Computed values

Q: What does r2SCAN+U give for trigonal BaCrAsO6 (P312)?
A: The u_rms of O along c at 298 K is 0.094 Å and the root-mean-square displacement of oxygen perpendicular to the c axis at 298 K is 0.090 Å.

Q: What does r2SCAN give for beta-Li3PO4?
A: The u_rms(Li) along a at 298 K is 0.102 Å, the square root of the b-axis mean-square displacement of Li at 298 K is 0.102 Å, the u_rms of Li along c at 298 K is 0.107 Å, the u_rms(P) along a at 298 K is 0.069 Å, the square root of the b-axis mean-square displacement of P at 298 K is 0.068 Å and the u_rms of P along c at 298 K is 0.068 Å.

Q: What does r2SCAN give for monoclinic Li2Ti6O13 (C2/m)?
A: The u_rms(O) along a at 298 K is 0.082 Å, the square root of the b-axis mean-square displacement of O at 298 K is 0.093 Å and the u_rms of O along c at 298 K is 0.081 Å.

Q: What does r2SCAN+U give for rhombohedral Ni2MnTi3(PO4)6 (R3)?
A: The u_rms of P along c at 298 K is 0.074 Å, the root-mean-square displacement of phosphorus perpendicular to the c axis at 298 K is 0.063 Å, the u_rms of O along c at 298 K is 0.096 Å and the root-mean-square displacement of oxygen perpendicular to the c axis at 298 K is 0.097 Å.

Q: What does r2SCAN+rVV10 give for rhombohedral Cd2TeS (R3m)?
A: The u_rms of Cd along c at 298 K is 0.157 Å, the root-mean-square displacement of cadmium perpendicular to the c axis at 298 K is 0.156 Å, the u_rms of Te along c at 298 K is 0.138 Å, the root-mean-square displacement of tellurium perpendicular to the c axis at 298 K is 0.152 Å, the u_rms of S along c at 298 K is 0.140 Å and the root-mean-square displacement of sulfur perpendicular to the c axis at 298 K is 0.123 Å.

Q: What does r2SCAN+rVV10 give for HgCdS2 (Pna21)?
A: The u_rms(S) along a at 298 K is 0.136 Å, the square root of the b-axis mean-square displacement of S at 298 K is 0.134 Å and the u_rms of S along c at 298 K is 0.137 Å.

Task: estimate the r2SCAN+rVV10 result for monoclinic In2AlAsSe3 (Cm).
Answer: u_rms(As) along a at 298 K 0.106 Å, square root of the b-axis mean-square displacement of As at 298 K 0.101 Å, u_rms of As along c at 298 K 0.103 Å, u_rms(Se) along a at 298 K 0.116 Å, square root of the b-axis mean-square displacement of Se at 298 K 0.134 Å and u_rms of Se along c at 298 K 0.115 Å

Task: estimate the r2SCAN result for Ag2CuInS4 (I-4).
Answer: u_rms of Ag along c at 298 K 0.166 Å, root-mean-square displacement of silver perpendicular to the c axis at 298 K 0.146 Å, u_rms of Cu along c at 298 K 0.138 Å, root-mean-square displacement of copper perpendicular to the c axis at 298 K 0.129 Å, u_rms of In along c at 298 K 0.135 Å and root-mean-square displacement of indium perpendicular to the c axis at 298 K 0.129 Å

Q: What does r2SCAN give for triclinic BaAl2SiS6 (P1)?
A: The u_rms(Si) along a at 298 K is 0.091 Å, the square root of the b-axis mean-square displacement of Si at 298 K is 0.092 Å, the u_rms of Si along c at 298 K is 0.098 Å, the u_rms(S) along a at 298 K is 0.109 Å, the square root of the b-axis mean-square displacement of S at 298 K is 0.105 Å and the u_rms of S along c at 298 K is 0.106 Å.

Q: What does r2SCAN give for MnAl2Se3S (P1)?
A: The u_rms(Se) along a at 298 K is 0.105 Å, the square root of the b-axis mean-square displacement of Se at 298 K is 0.107 Å, the u_rms of Se along c at 298 K is 0.109 Å, the u_rms(S) along a at 298 K is 0.109 Å, the square root of the b-axis mean-square displacement of S at 298 K is 0.105 Å and the u_rms of S along c at 298 K is 0.100 Å.

Q: What does r2SCAN+rVV10 give for monoclinic AgMgGaTe3 (Cm)?
A: The u_rms(Ga) along a at 298 K is 0.127 Å, the square root of the b-axis mean-square displacement of Ga at 298 K is 0.128 Å, the u_rms of Ga along c at 298 K is 0.127 Å, the u_rms(Te) along a at 298 K is 0.129 Å, the square root of the b-axis mean-square displacement of Te at 298 K is 0.136 Å and the u_rms of Te along c at 298 K is 0.127 Å.

Q: What does r2SCAN give for MgCd4O5 (I-4)?
A: The u_rms of Mg along c at 298 K is 0.094 Å, the root-mean-square displacement of magnesium perpendicular to the c axis at 298 K is 0.095 Å, the u_rms of Cd along c at 298 K is 0.110 Å, the root-mean-square displacement of cadmium perpendicular to the c axis at 298 K is 0.111 Å, the u_rms of O along c at 298 K is 0.105 Å and the root-mean-square displacement of oxygen perpendicular to the c axis at 298 K is 0.106 Å.

Q: What does r2SCAN give for orthorhombic Ba10TiRu4O20 (Fmm2)?
A: The u_rms(Ba) along a at 298 K is 0.080 Å, the square root of the b-axis mean-square displacement of Ba at 298 K is 0.073 Å, the u_rms of Ba along c at 298 K is 0.080 Å, the u_rms(Ti) along a at 298 K is 0.070 Å, the square root of the b-axis mean-square displacement of Ti at 298 K is 0.072 Å and the u_rms of Ti along c at 298 K is 0.067 Å.

Task: estimate the r2SCAN+rVV10 result for rhombohedral CdIn4As4Se (R3m).
Answer: u_rms of Se along c at 298 K 0.112 Å and root-mean-square displacement of selenium perpendicular to the c axis at 298 K 0.127 Å

Q: What does r2SCAN give for rhombohedral NaSr3Be3(BO3)3F4 (R3m)?
A: The u_rms of Na along c at 298 K is 0.098 Å, the root-mean-square displacement of sodium perpendicular to the c axis at 298 K is 0.157 Å, the u_rms of Sr along c at 298 K is 0.092 Å, the root-mean-square displacement of strontium perpendicular to the c axis at 298 K is 0.098 Å, the u_rms of Be along c at 298 K is 0.089 Å and the root-mean-square displacement of beryllium perpendicular to the c axis at 298 K is 0.085 Å.

Task: estimate the r2SCAN+rVV10 result for rhombohedral CdAl4Sb4S (R3m).
Answer: u_rms of S along c at 298 K 0.102 Å and root-mean-square displacement of sulfur perpendicular to the c axis at 298 K 0.114 Å

Task: estimate the r2SCAN+rVV10 result for orthorhombic Cu2HgSnTe2S2 (Fmm2).
Answer: u_rms(Sn) along a at 298 K 0.110 Å, square root of the b-axis mean-square displacement of Sn at 298 K 0.119 Å, u_rms of Sn along c at 298 K 0.105 Å, u_rms(Te) along a at 298 K 0.116 Å, square root of the b-axis mean-square displacement of Te at 298 K 0.132 Å and u_rms of Te along c at 298 K 0.111 Å

Task: estimate the r2SCAN+rVV10 result for orthorhombic Ga5As3Se3 (Pmm2).
Answer: u_rms(Se) along a at 298 K 0.117 Å, square root of the b-axis mean-square displacement of Se at 298 K 0.097 Å and u_rms of Se along c at 298 K 0.101 Å

Q: What does r2SCAN give for monoclinic BaGa2O4 (Cc)?
A: The u_rms(O) along a at 298 K is 0.112 Å, the square root of the b-axis mean-square displacement of O at 298 K is 0.106 Å and the u_rms of O along c at 298 K is 0.099 Å.